DFT results

| Formula | Case | Theory | Remark | q_IAO(Si) in the ground state [e] |
|---|---|---|---|---|
| HfO2/SiO2 on Si(110) | Si atom (bonded to 3 O at 1.62 to 1.64 Å and 1 Si at 2.31 Å; 1.3 Å from the defect's centre; 2.1 Å into the amorphous SiO2 from the Si/SiO2 interface at the channel's upper face) at an O vacancy (charge 0; 2.5 Å into the amorphous SiO2 from the Si/SiO2 interface at the channel's upper face) in a stack | HSE | one small model of the interface | 1.35 |
| SiO2 film on the Si(001) substrate in model 4 | Si atom (bonded to 4 Si at 2.29 to 2.40 Å; 1.0 Å into the Si from the interface) in a stack | HSE | one small model of the interface | -0.10 |
| nitrided SiO2 on the polar faces of 4H-SiC | Si atom (bonded to 3 C at 1.90 Å; 0.0 Å from the defect's centre; 0.7 Å into the 4H-SiC from the interface at the Si face (0001) of 4H-SiC) at a Si dangling bond (backed by three C) (charge 0; spin moment 1 μB; 0.7 Å into the 4H-SiC from the interface at the Si face (0001) of 4H-SiC) in a stack | HSE | one small model of the interface | 0.75 |
| monoclinic HfO2(001) on amorphous SiO2 | Si atom (bonded to 4 O at 1.60 to 1.65 Å; 6.7 Å into the amorphous SiO2 from the interface) in a stack | HSE | one small model of the interface | 1.85 |